| formula | space group | system | method | work function Φ [eV] |
|---|---|---|---|---|
| hexagonal rubidium graphite (RbC8) | P6/mmm | (10-10) surface, slab thickness = 8.6 Å | DFT-PBE | 2.93 |